DFT results

Q: What does RPBE//rev-vdW-DF2 give for the reaction Ir(EtCp)(cod)* → Ir(EtCp)* + cod* on Ir(211) precovered with 7.7 CO per nm² (1.82 nm² cell, cod: 1,5-cyclooctadiene) (remark: the path may rise further; only an estimate, as no saddle converged; the reactant is unbound in this method, so this means little)?
A: The activation barrier from the adsorbed reactant is 4.62 eV.

Task: estimate the optB88-vdW//rev-vdW-DF2 result for the reaction Ni(CH2CHCH2)2* → Ni(CH2CHCH2)(CH2CHCH)* + H* on Ni/Si-terminated NiSi(111) precovered with 5.2 I per nm² (1.16 nm² cell) (remark: the same calculation in rev-vdW-DF2 missed its lab check on clean surfaces' barriers; the layer rearranges into a higher form than its reference, and a lower one may exist).
Answer: activation barrier from the adsorbed reactant 1.07 eV, energy of the transition state relative to the gas-phase reactant 0.22 eV and energy of the transition state less that on the clean surface, both relative to the gas 2.26 eV

Task: estimate the RPBE//rev-vdW-DF2 result for the reaction Ru(C6H6)(tmm)* → Ru(C6H6)* + tmm* on Ru(0001) precovered with 10.1 O per nm² (1.59 nm² cell, tmm: trimethylenemethane) (remark: the path may rise further; only an estimate, as no saddle converged; the reactant is unbound in this method, so this means little).
Answer: activation barrier from the adsorbed reactant 0.51 eV

Task: estimate the optB88-vdW//rev-vdW-DF2 result for the transfer of one hydrogen atom from AlH(CH3)2* to the surface, leaving Al(CH3)2*, on RhAl(110) (Al/Rh-terminated, 3.0 preadsorbed CH2CHCH2/nm²) (1.01 nm² cell) (remark: the same calculation in rev-vdW-DF2 missed its lab check on clean surfaces' barriers).
Answer: activation barrier from the adsorbed reactant 0.17 eV, reverse activation barrier from the separately adsorbed products 0.29 eV and energy of the transition state relative to the gas-phase reactant -2.17 eV

Task: estimate the optB88-vdW//rev-vdW-DF2 result for the reaction N2H4* → NH2NH* + H* on Rh(111) precovered with 9.9 CO per nm² (1.01 nm² cell) (remark: the same calculation in rev-vdW-DF2 missed its lab check on clean surfaces' barriers).
Answer: activation barrier from the adsorbed reactant 1.50 eV, reverse activation barrier from the separately adsorbed products 1.23 eV and energy of the transition state less that on the clean surface, both relative to the gas 0.24 eV

Q: What does RPBE//rev-vdW-DF2 give for the reaction Hf(HF)NF* → HfNF* + HF* on Hf/N-terminated HfN(100) (remark: freeing the products takes more than this barrier; a reactant or product has no intact minimum)?
A: The activation barrier from the adsorbed reactant is 0.26 eV.

Q: What does optB88-vdW//rev-vdW-DF2 give for the reaction Co(acac)3* → Co(CH3C(O)CHC(CH2)O)(acac)2* + H* on Co/Si-terminated CoSi(100) precovered with 1.3 acac per nm² (1.56 nm² cell, acac: acetylacetonate) (remark: the same calculation in rev-vdW-DF2 missed its lab check on clean surfaces' barriers)?
A: The activation barrier from the adsorbed reactant is 0.85 eV.

Task: estimate the r2SCAN+rVV10//rev-vdW-DF2 result for the elementary step CH2C(O)O* + * → CHC(O)O* + H* on Pt(111) (remark: the same calculation in rev-vdW-DF2 missed its lab check).
Answer: activation barrier from the adsorbed reactant 0.72 eV

Q: What does optB88-vdW//rev-vdW-DF2 give for *SiFI3 → *SiI3 + *F on the Co/Si-terminated CoSi2(110) facet (remark: the same calculation in rev-vdW-DF2 missed its lab check; the path may rise further; only an estimate, as no saddle converged; further bonds break past the saddle)?
A: The activation barrier from the adsorbed reactant is 0.00 eV and the energy of the transition state relative to the gas-phase reactant is -1.10 eV.

Q: What does r2SCAN+rVV10//rev-vdW-DF2 give for surface decomposition of SiF2I* to SiF2* + I* on the Si termination of Mo5Si3(110) (remark: the same calculation in rev-vdW-DF2 missed its lab check)?
A: The activation barrier from the adsorbed reactant is 0.24 eV.

Q: What does rev-vdW-DF2 give for the reaction AlCl3* → AlCl2* + Cl* on Al-terminated θ-CuAl2(001) precovered with 3.8 (Cp) per nm² (1.83 nm² cell) (remark: this method missed its lab check on clean surfaces' barriers; the surface itself rearranges; the layer rearranges into a higher form than its reference, and a lower one may exist; the search may have missed a lower arrangement of the layer; only an estimate, as no saddle converged)?
A: The activation barrier from the adsorbed reactant is 1.40 eV.

Q: What does r2SCAN+rVV10//rev-vdW-DF2 give for the reaction Si(CH3)2(OCH(CH2N(CH3)2)(CH3))* → Si(CH3)(OCH(CH2N(CH3)2)(CH3))* + CH3* on Ni(111) (remark: the same calculation in rev-vdW-DF2 missed its lab check)?
A: The activation barrier from the adsorbed reactant is 0.53 eV.